Calculated properties

r2SCAN on r2SCAN+rVV10 geometries predicts that an F atom (bonded to Si of the surface; F-surface Si 1.61 Å) of reacted ClF3 (split into Cl (on Ge) and 3 × F (on Si)) on clean, dimerized Si0.5Ge0.5(100) with p(2x2) dimer buckling (coverage 0.82 per nm²) (remark: one random arrangement of the alloy; other products may be lower) has a Bader charge of F (ground state) of -0.86 e, a Bader charge of F (with the core hole, counting its charge) of -0.06 e and an adsorbate's gain of Bader electrons with the core hole (which overstates the charge transfer) of 0.16.